First-principles data

F on O's site in amorphous InGaZnO4 of low density (5.53 g/cm³) (at an O site originally bonded to Zn at 1.96 Å, In at 2.05 Å, In at 2.07 Å) was studied in r²SCAN (remark: a learned potential made the glass; not checked against measurements; one site in one model), where its reaction energy of filling the O vacancy (negative if favourable) (from ½F2, charge 0 when empty and +1 when filled, Fermi level at the conduction band minimum) equals -4.69 eV and its reaction energy of filling the O vacancy (negative if favourable) (from ½F2, charge +2 when empty and +1 when filled, Fermi level at the conduction band minimum) equals -5.13 eV.
substitutional Cl at the Ta site 4.0 Å below the Al-terminated Al3Ta(110) surface (Cl moves off-site on relaxation) was studied in r2SCAN+rVV10 on rescaled rev-vdW-DF2 geometries (remark: the same calculation in rev-vdW-DF2 missed its lab check on pure metals), where its substitution energy (Cl taken from gaseous HCl minus ½ H2, Ta returned to solid Ta) equals 3.21 eV.
Within HSE06-D3(BJ)//r2SCAN+rVV10 with a ωB97M-V cluster correction, the etch step (*Si)2(*SiH)SiF + HF(g) → (*Si)(*SiH)SiF2 + *SiH (HF breaking the Si-Si back bond; biaxially strained by +2%) on Si(100)(2×1) with two H atoms per dimer (one on each Si) (supercell cross-section 1.23 nm²) (remark: r2SCAN+rVV10 missed its lab check on barriers) is found to have an activation barrier (from the adsorbed state) of 1.71 eV, a transition-state energy (relative to the separated reactants) of 1.36 eV and a reverse barrier of 2.32 eV.
Within GGA-PBEsol, polar orthorhombic ZrO2 whose cation sites are 12.5% Gd and 6.25% Si, with 3.12% of the O sites vacant to compensate (no applied stress, one SQS realization with cell contents Zr26Gd4Si2O62) (remark: the polar phase is strongly distorted) is found to have a mean static permittivity (at fixed strain) of 35.9, a static permittivity along the long axis a (at fixed strain) of 23.8, a static permittivity along b (at fixed strain) of 30.6 and a static permittivity along the polar axis c (at fixed strain) of 53.3.
Within optB88-vdW//rev-vdW-DF2, the reaction C2H5* + O* → C2H4* + OH* on Ir(211) (remark: not checked against measurements) is found to have a reaction energy (each species adsorbed separately) of -0.41 eV.
Within r2SCAN+rVV10//rev-vdW-DF2, Mo(110) with adsorbed AlH2I (remark: the same calculation in rev-vdW-DF2 missed its lab check on binding energies; a bond is so stretched that an adsorbate may be little more than its pieces) is found to have a harmonic free energy of adsorption at 10 Pa (200 °C) of -2.83 eV, a harmonic free energy of adsorption at 10 Pa (300 °C) of -2.58 eV and a harmonic free energy of adsorption at 10 Pa (400 °C) of -2.33 eV.
AlEt3 adsorbed on bare anatase TiO2(101) (coverage 0.86 per nm², intact) was studied in r2SCAN+rVV10 (remark: not checked against measurements; counts from the monomer, though the vapour can be largely dimers; at best metastable, as a reacted form is lower in r2SCAN+rVV10), where its adsorption energy (negative if bound) equals -2.02 eV.
Within rev-vdW-DF2//r2SCAN+rVV10, the hydroxylated monoclinic HfO2(001) surface bearing 7.6 bridging OH/nm², after 3.8 OH/nm² were substituted by F (1.05 nm^2 surface supercell) is found to have a shift of the vacuum level from the unmodified surface (against the potential deep in the slab) of 0.76 eV.
Ni(tmeda)Cl2 adsorbed on Si-terminated NiSi2(111) (tmeda: tetramethylethylenediamine) was studied in rev-vdW-DF2 (remark: some starts fell apart, so it may be short-lived), where its zero-point energy change on adsorption equals -0.02 eV, its net Bader charge on the adsorbate equals -0.50 e, its work function change on adsorption (one adsorbate per 1.54 nm²) equals -1.54 eV and its highest harmonic wavenumber of the adsorbate equals 3062 cm-1.
Within transition-state theory on r2SCAN+rVV10, one HF molecule in SiO2 with an amorphous structure (at the bottleneck of one simulation cell, within a ring of 10 Si and 10 O, centered 2.52 Å from the nearest atom of the unperturbed glass, shortest contact H···O 2.42 Å) (remark: not checked against measurements; a learned potential made the glass; may hold only below about 10^4 Pa; a lower path may be missing; uncertain by an order of magnitude or more; a real film may be far more permeable) is found to have a log10 of the permeability in mol/(m s Pa) (that cell's, dilute gas, 25 °C) of -9.6.
the CH3C(C)C(CH3)CHO + O → CH3C(C)C(CH3)CO + OH reaction with all species adsorbed on Ru(10-15) was studied in r2SCAN+rVV10//rev-vdW-DF2 (remark: the same calculation in rev-vdW-DF2 missed its lab check), where its activation barrier from the separately adsorbed reactants equals 1.99 eV.
The Ta interstitial in ZrHfO4 in Cmmm, orthorhombic was studied in DD-RSH-CAM (remark: a lower state may be missing; an unsure finite-size correction; a charge may not be stable; this method missed its lab check on levels), where its zero phonon line (hole capture at charge +4) equals 4.05 eV, its relaxation energy (hole capture at charge +4) equals 1.28 eV, its mean phonon energy (hole capture at charge +4) equals 77 meV, its lower bound on the Huang Rhys factor (hole capture at charge +4) equals 16.6, its classical barrier to nonradiative capture (hole capture at charge +4) equals 1.50 eV and its emission peak if radiative (hole capture at charge +4) equals 2.77 eV.